MgCd3S4 (P-43m), (110) surface, ending in Cd2S2 over MgCdS2, from the bulk band edges; r2SCAN+rVV10; ionisation energy 6.6 eV
L12 LaPd₃(100) surface, LaPd termination above 2 Pd; r²SCAN; WF 3.1 eV
A15 Nb₃Bi(110) surface, Nb termination above Nb and Nb; r²SCAN; WF 3.6 eV
Sc₂SbSe(101) surface (Pmmn), SbSe termination above 2 Sc; r²SCAN; WF 4.2 eV
ordered In₀.₁₂₅Al₀.₈₇₅N (Cm), V_Al, 2a (0.09, 0, 0.67); HSE; ZPL position for electron capture by a center of charge -2 1.97 eV; Franck–Condon shift for electron capture at charge -2 0.73 eV; avg. phonon energy (e⁻ capture at q = -2) 71 meV; lower limit of the Huang-Rhys parameter for electron capture at q = -2 10.2; classical electron capture barrier ΔEb (initial charge -2) 0.53 eV; peak emission energy Eem for electron capture at charge -2 (if radiative) 1.25 eV
Bi(HSeO₃)(SeO₃) (Cc), Sn_Bi, in the growth environment that most promotes this defect; r2SCAN+rVV10 with HSE06 band edges; formation energy for EF in the middle of the band gap 1.57 eV
Na₂Li₂B₂O₅(001) surface (Cmcm), a half layer of Na termination above Li; r²SCAN; shift of the outer Na atoms toward the vacuum, relative to the slab midplane -0.22 Å
monoclinic RhBi₂; r²SCAN; nearest-neighbour bond length d(Rh–Bi) 2.69 Å
rutile TiO₂, Si_O; r2SCAN with HSE06 band edges (remark: further charges may be stable); number of unpaired electrons (q = +4) 0.00; number of unpaired electrons (q = +3) 1
alpha-Al₂O₃ (R3̄c), Si_Al–C_O pair; HSE (remark: C_O–Si_Al(+5) has rearranged away from the named sites; C_O–Si_Al(+5) may not be converged; the host may rearrange around C_O–Si_Al(+5)); (+5/+3) CTL above the VBM 1.52 eV; (+5/+3) CTL below the CBM 6.59 eV
ordered Hg₀.₅Cd₀.₅Te(010) surface (Pmn2₁), a half layer of HgTe termination above CdTe, from the bulk band edges; r2SCAN+rVV10; EA 5.2 eV
sphene (CaTiSiO₅) (C2/c), (100) surface, O termination above O and CaTiSiO, from the bulk band edges; r²SCAN; ionisation energy 7.4 eV